Task: estimate the r²SCAN result for an O atom (bonded to 2 In and 2 Zn; 3.15 Å from the defect) at an O vacancy (charge +2; the missing O was bonded to 1 In and 1 Ga; nearest metals In at 2.3 Å, Zn at 2.9 Å, Ga at 3.1 Å, In at 3.2 Å and In at 3.3 Å) in InGaZnO4 quenched into the amorphous state at 3 K ps⁻¹ (remark: not checked against measurements; a learned potential made the glass; includes a lasting rearrangement of the glass; without the cell's charged background, about 0.2 eV higher per unit of positive charge; with the core hole its sign may differ).
Answer: initial-state ΔBE(O 1s) vs. the O mean in the defect-free film 0.81 eV and O 1s binding energy shift in the initial-state approximation, relative to the same atom without the defect 0.48 eV

Q: What does r2SCAN+rVV10//rev-vdW-DF2 give for the dissociation of adsorbed Si2H6 into 2 adsorbed SiH3 on Mo(321) with 3.6 preadsorbed N(CH3)2 per nm² (A = 1.11 nm²) (remark: the same calculation in rev-vdW-DF2 missed its lab check on clean surfaces' barriers; the layer rearranges into a higher form than its reference, and a lower one may exist; getting through the layer probably has a higher barrier; only an estimate, as no saddle converged; the top lies below the separated reactants or products)?
A: The apparent activation barrier, referenced to the gas-phase reactant is -0.60 eV.

Task: estimate the PBEsol (partly with r2SCAN force constants) + T-matrix result for gold at an interstitial site in beta-silicon nitride (net charge +1 e) (remark: not checked against measurements; the defect's scattering is probably a little low; a charged defect's resonance can depend on the cell's size; this method makes the pure crystal's conductivity far too high).
Answer: lowest resonant phonon-scattering frequency, sharp or broad, from the scattering phase shifts 1.6 THz

Task: estimate the rev-vdW-DF2//r2SCAN+rVV10 result for the reaction O-H* + NiCp2 → O-Ni(C5H5)* + CpH (first ligand exchange) on monoclinic HfO2(-111) ALD starting surface with 2.3 terminal hydroxyls and 2.3 bridging hydroxyls (OH) per nm² (surface supercell of 1.31 nm²) (remark: r2SCAN+rVV10 missed its lab check on barriers; a higher saddle may lie on the way; a spin crossing wasn't calculated; the saddle may be that of another motion).
Answer: energy barrier measured from an intermediate 1.06 eV, ΔE‡ measured from the infinitely separated reactants 0.35 eV, reverse barrier from an intermediate 1.33 eV and energetic span δE, max(E_j − E_i) with state j after state i, desorption included 1.06 eV

Q: What does r2SCAN+rVV10 give for the reaction O-WF5* + H2S → O-WF4(SH)* + HF (co-reactant's ligand exchange; following O-H* + WF6 → O-WF5* + HF; the grafted W is bonded to one O of the surface) on α-cristobalite SiO2(101) with 4.9 single silanols per nm² (1.63 nm² cell) (remark: so low a frequency is only rough)?
A: The saddle-point imaginary-mode frequency (lower bound) is 187 cm⁻¹.

Q: What does rev-vdW-DF2 give for the band of the O-H stretch of weakly hydrogen-bonded OH bonded to Hf and two La (one mode per cell) at the reacting site before the step O-H* + O-HfCl3* → (O)2HfCl2* + HCl (earlier: HfCl4 binds at O-H and loses Cl as HCl) on hydroxylated hexagonal La2O3(0001), with 10.0 OH per nm² (1.2 nm² cell) (remark: such values missed their lab check in r2SCAN+rVV10; one of several forms of this termination)?
A: The harmonic vibrational frequency is 3561 cm⁻¹.

Q: What does HSE06 on r2SCAN geometries give for the recoil ejection of Si from the surface of bare (100) face of Si0.5Ge0.5 reconstructed into a p(2×2) pattern of tilted dimers (out-of-plane outward kick to Si, surface bonds 2 Si-Si and 1 Si-Ge, 0.94 Å below the highest atom, 1.22 nm² cell, T 0 K) (remark: not checked against measurements)?
A: The neutral Si removal energy at frozen geometry is 6.32 eV.

Task: estimate the r²SCAN result for the fcc Rh Σ3(111)[1-10] symmetric tilt GB (coherent twin) with Ni solute (on Rh sites, solute coverage 5.33 atoms/nm²).
Answer: closest Ni-Rh approach 2.64 Å, Bader charge on the nickel solute 0.26 e and additional expansion perpendicular to the boundary plane vs. the clean boundary -0.07 Å

Q: What does r2SCAN on HSE06 geometries give for the complex formed by a germanium-on-aluminum substitution and a sulfur-on-nitrogen substitution in aluminum nitride (charge -1, spin 1/2, about Cs symmetry, nucleus: Al with 4 N at 1.86 to 1.91 Å, 3.18 Å from the atom with the most spin, mean of 2 alike)?
A: The ²⁷Al quadrupolar coupling constant is -3.24 MHz and the site spin magnetisation (Voronoi-cell integration) is 0.006 electrons.

Task: estimate the HSE result for the complex formed by a tellurium-on-phosphorus substitution and a phosphorus-site vacancy in gallium phosphide (charge +1, spin 1/2, about C1 symmetry, nucleus: P with 4 Ga at 2.35 to 2.43 Å, 5.78 Å from the atom with the most spin) (remark: this charge is never the stable one; the isotropic part lacks core polarization).
Answer: ³¹P isotropic hyperfine interaction a_iso 116 MHz and b(³¹P) (A∥ = a + 2b) 7.64 MHz

Task: estimate the transition-state theory on PBEsol result for an adsorbed Mo monomer on Ti(0001) stretched biaxially by 3% (remark: not checked against measurements; functionals disagree on its spin; the prefactor is assumed, and may be tenfold off).
Answer: exchange frequency per pathway with a surface atom at 25 °C 1.8e+08 s⁻¹, exchange frequency per pathway with a surface atom at 100 °C 1.2e+09 s⁻¹, exchange frequency per pathway with a surface atom at 250 °C 9.5e+09 s⁻¹ and exchange frequency per pathway with a surface atom at 400 °C 3e+10 s⁻¹

Q: What does r²SCAN give for an O atom (bonded to 3 Ga; 3.70 Å from the defect) at an O vacancy (charge 0; the missing O was bonded to 3 Ga; nearest metals Ga at 1.2 Å, Ga at 1.7 Å, Ga at 2.6 Å, Ga at 3.1 Å and Ga at 3.1 Å) in amorphous gallium-zinc oxide (5:1 Ga:Zn) (remark: not checked against measurements; a learned potential made the glass; includes a lasting rearrangement of the glass; with the core hole its sign may differ)?
A: The initial-state ΔBE(O 1s) vs. the O mean in the defect-free film is -0.26 eV and the O 1s binding energy shift in the initial-state approximation, relative to the same atom without the defect is 0.04 eV.